DFT results

| Crystal | Space group | System | Functional | Remark | Result |
|---|---|---|---|---|---|
| Ag2Pd4La | No. 139 | neutral La vacancy, 28-atom simulation cell | r2SCAN meta-GGA | doubtful: the average over energy may be far from the value at the Fermi level itself, and can even change the other way | average DOS within approximately ±0.4 eV of the Fermi level 0.419 states/eV per atom |
| Al3PtTaTi | No. 38 | - | r2SCAN meta-GGA | - | average DOS within approximately ±0.4 eV of the Fermi level 0.445 states/eV per atom |
| Ga3FeMg2 | No. 194 | - | HSE03 | - | average DOS within approximately ±0.4 eV of the Fermi level 0.266 states/eV per atom; spin polarization around the Fermi energy -9.94 %; maximum site-projected spin moment 2.599 Bohr magnetons |
| B20 NiSi | P213 | Fe substituting for Ni, 1 in 16 | LAK | doubtful: the average over energy may be far from the value at the Fermi level itself, and can even change the other way | average DOS within approximately ±0.4 eV of the Fermi level 0.301 states/eV per atom |
| BiIn2Mg | No. 123 | - | TM | doubtful | average DOS within approximately ±0.4 eV of the Fermi level 0.465 states/eV per atom |
| PtSbTe | P213 | - | HSE06 hybrid DFT | - | average DOS within approximately ±0.4 eV of the Fermi level 0.383 states/eV per atom |
| ZnAg3Sc2Mg2 | No. 115 | Cd atom occupying a Mg lattice site, 25% Cd doping | r2SCAN meta-GGA | - | average DOS within approximately ±0.4 eV of the Fermi level 0.537 states/eV per atom |
| Pb2TiNbO6 | P4/mmm | Hf substituting for Ti, 1 in 4 | rev-vdW-DF2 | - | average DOS within approximately ±0.4 eV of the Fermi level 0.304 states/eV per atom |
| Zr5Sb3As | No. 193 | P atom occupying a Sb lattice site, 1-in-12 replacement | optPBE-vdW | - | average DOS within approximately ±0.4 eV of the Fermi level 0.569 states/eV per atom |
| RhNb | No. 51 | Fe atom occupying a Rh lattice site (site 1 of 2), 1-in-12 replacement | r2SCAN+rVV10 | - | average DOS within approximately ±0.4 eV of the Fermi level 0.877 states/eV per atom |
| Ta2Nb4As3P3 | Cm | Si substituting for P (next to 5 Nb and 1 Ta), 1 in 9 | HSE06 hybrid DFT | - | average DOS within approximately ±0.4 eV of the Fermi level 0.173 states/eV per atom |
| ordered CaAl3.5Ga0.5 | No. 21 | - | GGA-PBEsol | - | average DOS within approximately ±0.4 eV of the Fermi level 0.339 states/eV per atom; highest zone-center phonon frequency of the computed cell 403.1 cm-1 |
| Bi4AgRhLa2 | No. 115 | - | r2SCAN meta-GGA | - | average DOS within approximately ±0.4 eV of the Fermi level 0.617 states/eV per atom |
| silver indium selenide | No. 166 | - | HSE06 hybrid DFT | - | average DOS within approximately ±0.4 eV of the Fermi level 0.149 states/eV per atom |
| Sc8CS4 | No. 166 | neutral S vacancy (site 2 of 2), 26-atom simulation cell | GGA-PBEsol | - | average DOS within approximately ±0.4 eV of the Fermi level 0.673 states/eV per atom |
| WTa2ZrC4 | No. 119 | neutral Zr vacancy, 32-atom simulation cell | r2SCAN meta-GGA | - | average DOS within approximately ±0.4 eV of the Fermi level 0.250 states/eV per atom |
| YRu4P12 | Im-3 | Sb substituting for P, 1 in 24 | BEEF-vdW | doubtful: the average over energy may be far from the value at the Fermi level itself, and can even change the other way | average DOS within approximately ±0.4 eV of the Fermi level 0.175 states/eV per atom |
| ordered Hf0.75Ti0.25N | No. 123 | neutral Ti on the Hf site (site 2 of 2), 32-atom simulation cell | SG4 | - | average DOS within approximately ±0.4 eV of the Fermi level 0.386 states/eV per atom |
| Ga3La | No. 194 | neutral La on the Ga site, 24-atom simulation cell | HSEsol | - | average DOS within approximately ±0.4 eV of the Fermi level 0.319 states/eV per atom |
| YMnNi4 | F-43m | Zr substituting for Y, 1 in 4 | HSE12 | - | average DOS within approximately ±0.4 eV of the Fermi level 0.410 states/eV per atom; spin polarization around the Fermi energy -20.71 %; net spin magnetic moment per cell 24.69 Bohr magnetons; maximum site-projected spin moment 4.430 Bohr magnetons |
| CuPdP2O7 | No. 5 | neutral O vacancy (site 4 of 4), 33-atom simulation cell | r2SCAN meta-GGA | not the ground state | average DOS within approximately ±0.4 eV of the Fermi level 0.092 states/eV per atom; spin polarization around the Fermi energy -16.86 %; net spin magnetic moment per cell 2.999 Bohr magnetons; maximum site-projected spin moment 0.712 Bohr magnetons |
| Ga3Hf12SiC8 | No. 157 | closely spaced dopants | r2SCAN meta-GGA | - | average DOS within approximately ±0.4 eV of the Fermi level 0.217 states/eV per atom; pair interaction energy E_int (negative values indicate attraction) -0.505 eV |
| AgIn4 | I4/mmm | neutral In vacancy (next to 4 Ag and 8 In), 25-atom cell | DFT-LDA | doubtful | average DOS within approximately ±0.4 eV of the Fermi level 0.431 states/eV per atom |
| Ca2RuIr3Si4 | P-4m2 | - | HISS | - | average DOS within approximately ±0.4 eV of the Fermi level 0.317 states/eV per atom |
| Hf3Ta2Ga3 | P-31m | - | DFT-LDA | - | average DOS within approximately ±0.4 eV of the Fermi level 0.575 states/eV per atom |
| SnGa4Zn3Ca2 | No. 115 | neutral Zn vacancy (5-fold site), 30-atom simulation cell | HSEsol | - | average DOS within approximately ±0.4 eV of the Fermi level 0.265 states/eV per atom |
| Ga4Zn3PtCa2 | No. 115 | Sr atom occupying a Ca lattice site, 1-in-8 replacement | HSE06 hybrid DFT | doubtful | average DOS within approximately ±0.4 eV of the Fermi level 0.324 states/eV per atom |
| Ru3TaB | No. 221 | neutral interstitial Ta, 40-atom simulation cell | r2SCAN meta-GGA | - | average DOS within approximately ±0.4 eV of the Fermi level 0.349 states/eV per atom |
| NbTi3Zr2N6 | No. 6 | neutral Zr on the Ti site (site 3 of 3), 24-atom simulation cell | WC | - | average DOS within approximately ±0.4 eV of the Fermi level 0.380 states/eV per atom |
| Pb2RuMgO6 | No. 12 | Ga atom occupying a Pb lattice site, 1-in-6 replacement | r2SCAN meta-GGA | - | average DOS within approximately ±0.4 eV of the Fermi level 0.178 states/eV per atom; spin polarization around the Fermi energy 31.96 %; net spin magnetic moment per cell 7 Bohr magnetons; maximum site-projected spin moment 1.564 Bohr magnetons |
| YLaPS | No. 160 | - | HSE06 hybrid DFT | - | average DOS within approximately ±0.4 eV of the Fermi level 0.271 states/eV per atom |
| Pt5RuTi2 | No. 55 | neutral Ti on the Pt site (site 3 of 3), 32-atom simulation cell | BEEF-vdW | - | average DOS within approximately ±0.4 eV of the Fermi level 0.564 states/eV per atom |